First-principles data

| crystal | symmetry | system | functional | remark | result | experiment |
|---|---|---|---|---|---|---|
| corundum-type In<sub>2</sub>O<sub>3</sub> | - | (10-11) face, thickness t = 9.2 Å | PBE | - | surface energy 1.3 J/m² | - |
| SnO<sub>2</sub> | P3<sub>2</sub>21 | (0001) face, thickness t = 10.6 Å | PBE | - | electron affinity 5.7 eV | SnO2 (P42/mnm): electron affinity 4.5 eV |
| Cd<sub>2</sub>Pb<sub>2</sub>Se<sub>3</sub>S | I4/mmm | - | MACE-MPA-0 (machine-learned potential) | - | bulk modulus 49 GPa | - |
| VHfO<sub>4</sub> | P2<sub>1</sub> | - | LDA | doubtful: it includes the strain energy of another functional's geometry | formation energy -3.3 eV per atom | - |
| fcc Tc | - | - | WC | - | density of states within about 0.4 eV of the Fermi level 1.078 states/eV per atom; Drude plasma energy (mean over directions) 10.34 eV; resistivity times mean free path, ρλ (mean over directions) 3.516 10⁻¹⁶ Ω m² | - |
| HfTiSi2 | P21/m | - | PBE | - | formation energy -0.8 eV per atom | - |
| AlSc<sub>2</sub>N<sub>3</sub> | C2/m | - | MACE-MPA-0 (machine-learned potential) | - | volume 11 Å³ per atom | - |
| ZnMgTe<sub>2</sub> | P3m1 | neutral Zn monovacancy (site 2 of 2), 32-atom supercell | r2SCAN+rVV10 | doubtful | net spin moment of the cell 0.116 μB; largest spin moment on one atom 0.026 μB | - |
| rutile GeO2 | P42/mnm | (001) surface, 7.2 Å film | AM05 | - | ionization energy 6.9 eV | - |
| BiP<sub>2</sub>V<sub>3</sub>C<sub>6</sub> | - | 2D form | r2SCAN | doubtful | ionization energy 6.0 eV | - |
| Mo<sub>4</sub>SSe<sub>7</sub> | P3m1 | W incorporated on the Mo sublattice (site 2 of 4), site fraction 1/12 | PET-OMat-S+D3(BJ) (machine-learned potential) | - | substitution energy 0.4 eV | - |
| TiNbO<sub>4</sub> | Cmmm | - | PBEsol | - | density of states within about 0.2 eV of the Fermi level 0.582 states/eV per atom | - |